Computed values

When Cl-for-O substitution in amorphous HfO2 and amorphous SiO2 sandwiched between TiN(001) electrodes with 1.7 extra O per nm² (11.3 Å from the electrode's outer plane at interface 1 (with the amorphous HfO2) and 0.9 Å from the boundary between the oxides, in the amorphous HfO2, at a site bonded to 3 Hf, 8.6×10¹³ per cm²) is calculated with LAK (remark: one site in one model), the defect charge state q at the Fermi level of the electrode is 1 e, the number of electrons transferred from the defect to the electrode (Bader) is 0.44 and the Bader charge on Cl is -0.75 e.
We ran HSE06 hybrid DFT on an O vacancy in a stack of monoclinic HfO2(010) between Mo(110) electrodes (9.2 Å from the electrode's outer plane at interface 1, in the monoclinic HfO2, at a site bonded to 4 Hf, 9.4×10¹³ per cm²) (remark: one site in one model) and found that its defect charge state q at the Fermi level of the electrode is 0.00 e, its number of electrons transferred from the defect to the electrode (Bader) is 0.00 and its closest Hf-Hf approach across the vacancy is 3.40 Å.
We ran r2SCAN meta-GGA on an O vacancy in a Ti3AlC(001)/monoclinic HfO2(001)/Ti3AlC(001) stack (interface #2, 9.3 Å from the electrode's outermost atomic layer, in the monoclinic phase of HfO2, CN = 4 (Hf), 7.5×10¹³/cm²) (remark: one site in one model) and found that its defect charge state q at the Fermi level of the electrode is 0.00 e, its number of electrons transferred from the defect to the electrode (Bader) is 0.00 and its closest Hf-Hf approach across the vacancy is 3.40 Å.
When N on O's site in a stack of monoclinic HfO2(010) between TiN(001) electrodes with 7.5 more O per nm² (7.4 Å from the electrode's outer plane at interface 1, in the monoclinic HfO2, at a site bonded to 3 Hf, 9.4×10¹³ per cm²) is calculated with r2SCAN meta-GGA (remark: one site in one model), the defect charge state q at the Fermi level of the electrode is -1 e, the number of electrons transferred from the defect to the electrode (Bader) is -0.33, the Bader charge on N is -1.67 e and the d_min of the N atom (bond to Hf) is 1.990 Å.